Calculated properties

When SrAuSn2 (space group P21/m) is calculated with DFT-r2SCAN, the interband ε2 (3 eV) is 15 and the interband ε2 (5 eV) is 5.3.

When monoclinic Sr₄Ca₈Mg (space group C2/m) is calculated with DFT-r2SCAN, the mean Bader basin volume (Sr) is 32.7 Å³, the mean Bader basin volume (Ca) is 47.9 Å³ and the mean Bader basin volume (Mg) is 75.2 Å³.

We ran r2SCAN+rVV10 on triclinic C₂₀H₄₀N₄P₂ (space group P-1) and found that its energy above hull is 126 meV/atom, its cohesive energy is 4.27 eV/atom and its density is 1.20 g/cm³.

We ran DFT-r2SCAN on orthorhombic LiEu₂RhN₂ (space group Pmmm) and found that its net moment is 2.3 μB/atom.

When monoclinic CsAgMoBr₆ (space group C2) is calculated with r2SCAN+U+rVV10, the energy of formation is -0.9 eV/atom.

We ran DFT-r2SCAN on monoclinic Sc₆SiSe₂S₃ (space group C2/m) and found that its mean Bader charge (Sc) is 1.62 e, its mean Bader charge (Si) is -2.01 e, its mean Bader charge (Se) is -1.45 e and its mean Bader charge (S) is -1.60 e.

We ran DFT-r2SCAN on Mg3Pd12Sn (space group P4/mmm) and found that its reflectance (450 nm) is 62 %, its reflectance (550 nm) is 59 %, its reflectance (633 nm) is 60 % and its reflectance (650 nm) is 60 %.

We ran DFT-HSE06 on Ba2PN3 (space group Cmce) and found that its calculated band gap is 2.5 eV.

When cubic LiGdNiSn (space group F-43m) is calculated with r2SCAN+SOC, the orbital moments (spins along [1 −1 1], Ni) is 0.010 μB and the orbital moments (spins along [110], Ni) is 0.003 μB.

We ran r2SCAN+rVV10 shifted to the HSE06 gap on monoclinic CsKSiSe₂S (space group C2/m) and found that its refractive index at 589 nm (along b) is 1.94, its refractive index at 589 nm (at 62° from c) is 2.08 and its refractive index at 589 nm (at 23° from a) is 2.11.

We ran DFT-r2SCAN on triclinic RbCuNb₃Cl₉ (space group P-1) and found that its elastic constant (C45) is 2.8 GPa, its elastic constant (C46) is -1.0 GPa and its elastic constant (C56) is 1.3 GPa.

We ran DFT-r2SCAN on monoclinic Eu(SO₄)(OH) (space group P2₁/c) and found that its nearest neighbours (H–O) is 0.97 Å, its nearest neighbours (S–O) is 1.46 Å and its nearest neighbours (Eu–O) is 2.34 Å.

When tetragonal Rh₂HfGa (space group I4/mmm) is calculated with DFT-r2SCAN, the reflectance (450 nm) is 47 %, the reflectance (550 nm) is 45 %, the reflectance (633 nm) is 49 % and the reflectance (650 nm) is 51 %.

We ran DFT-r2SCAN on BaSr2Zn2 (space group C2/c) and found that its field gradient Vzz (Ba) is -10.3 ×10²¹ V/m², its field gradient's asymmetry (Ba) is 0.67, its quadrupole coupling size (Ba) is 58.6 MHz, its highest NQR line (Ba) is 31.4 MHz, its field gradient Vzz (Sr) is 2.72 ×10²¹ V/m² and its field gradient's asymmetry (Sr) is 0.70.

When hexagonal Ca₃AsP₂ (space group P-62m) is calculated with r2SCAN+rVV10, the nearest neighbours (P–P) is 2.32 Å, the nearest neighbours (As–As) is 2.47 Å and the nearest neighbours (Ca–P) is 2.87 Å.

When Ba2Al7Si (space group P-4m2) is calculated with DFT-r2SCAN, the unscreened plasma energy of free electrons is 4.28 eV, the least unscreened plasma energy over polarisations is 1.37 eV, the lowest plasmon is 12.12 eV, the sunlight absorbed by an opaque piece is 39 %, the daylight through a 10 nm film is 14 % and the width of hyperbolic range is 0.03 eV.

When orthorhombic Ca₄CuAu₃ (space group Pmm2) is calculated with DFT-r2SCAN, the mean Bader basin volume (Ca) is 15.1 Å³, the mean Bader basin volume (Cu) is 29.6 Å³ and the mean Bader basin volume (Au) is 36.4 Å³.

When monoclinic Ni₃V(PO₄)₄ (space group Pm) is calculated with DFT-HSE06, the calculated band gap is 0.3 eV.

We ran DFT-r2SCAN on orthorhombic Ca₃Au₉Sb₂ (space group Immm) and found that its resistivity times mean free path along worst axis is 33.8 ×10⁻¹⁶ Ω m².

We ran r2SCAN+rVV10 on Rb2AcSbTe4 (space group P2/m) and found that its mean Bader basin volume (Rb) is 30.6 Å³, its mean Bader basin volume (Ac) is 27.5 Å³, its mean Bader basin volume (Sb) is 26.6 Å³ and its mean Bader basin volume (Te) is 51.5 Å³.

When tetragonal Hf₂TiNi₉ (space group P4/mmm) is calculated with DFT-r2SCAN, the colour CIELAB (L*) is 84, the colour CIELAB (a*) is 1, the colour CIELAB (b*) is 2 and the colour CIELAB (C*) is 3.

When orthorhombic Hf₃Ga₃Al (space group Cmcm) is calculated with DFT-r2SCAN, the reflectance (450 nm) is 44 %, the reflectance (550 nm) is 47 %, the reflectance (633 nm) is 50 % and the reflectance (650 nm) is 50 %.

We ran r2SCAN+rVV10 on TmYAg2Te4 (space group Cmm2) and found that its mean electron mass is 0.62 m_e.

When HgB2C8N8 (space group P-3m1) is calculated with r2SCAN+rVV10, the nearest neighbours (C–N) is 1.15 Å, the nearest neighbours (B–C) is 1.58 Å and the nearest neighbours (Hg–N) is 2.36 Å.